First-principles data

## diamond cubic silicon (Fd-3m, #227), S–Ni defect pair (S_Si–Ni_i), defect charge of 0
r²SCAN results
remark: such values missed their lab check; one k-point can split like atoms by about 0.3 eV; the frozen core may make Si's shifts 10 to 20% too large
initial-state Si 2p BE shift vs. the perfect crystal (avg. of 2 atoms, 2.2 Å from defect center): 0.68 eV
initial-state Si 2p core-level shift ΔEB with respect to the perfect crystal for the atom at 2.6 Å from the defect centre: -0.54 eV
initial-state Si 2p core-level shift ΔEB with respect to the perfect crystal for the atom at 2.9 Å from the defect centre: 0.67 eV
initial-state Si 2p BE shift vs. the perfect crystal (avg. of 2 atoms, 3.4 Å from defect center): 0.21 eV
initial-state Si 2p BE shift vs. the perfect crystal (avg. of 2 atoms, 3.6 Å from defect center): 0.01 eV
initial-state Si 2p BE shift vs. pristine bulk (one atom at 4.0 Å from the defect center, lower-valued of 2 distinct environments there): -0.35 eV

## 4H-silicon carbide, N–Si defect pair (N_C–Si_C), 4H structure, net charge -1, on one carbon site having 4 silicon atoms 1.89 Å away and another having 4 between 1.88 and 1.90 Å away
r²SCAN results
remark: such values missed their lab check; the frozen core may make Si's shifts 10 to 20% too large
initial-state Si 2p core-level shift ΔEB with respect to the perfect crystal for the atom at 1.5 Å from the defect centre: -3.09 eV
initial-state Si 2p core-level shift ΔEB with respect to the perfect crystal for the atom at 1.6 Å from the defect centre: -1.10 eV
initial-state Si 2p BE shift vs. the perfect crystal (avg. of 2 atoms, 2.3 Å from defect center): 0.01 eV
initial-state Si 2p BE shift vs. the perfect crystal (avg. of 2 atoms, 2.7 Å from defect center): -0.86 eV
initial-state Si 2p core-level shift ΔEB with respect to the perfect crystal for the atom at 3.0 Å from the defect centre: -0.10 eV
initial-state Si 2p core-level shift ΔEB with respect to the perfect crystal for the atom at 3.7 Å from the defect centre: -0.82 eV

## beta-silicon nitride, Mg–Si defect pair (Mg_Si–Si_N), charge state +1, at the N site with 3 Si neighbors at 1.73 Å
r²SCAN results
remark: such values missed their lab check; the frozen core may make Si's shifts 10 to 20% too large
initial-state Si 2p core-level shift ΔEB with respect to the perfect crystal for the atom at 2.0 Å from the defect centre: -0.45 eV
initial-state Si 2p core-level shift ΔEB with respect to the perfect crystal for the atom at 2.9 Å from the defect centre: 0.67 eV
initial-state Si 2p core-level shift ΔEB with respect to the perfect crystal for the atom at 3.0 Å from the defect centre: 0.80 eV
initial-state Si 2p BE shift vs. the perfect crystal (avg. of 2 atoms, 3.3 Å from defect center): 0.38 eV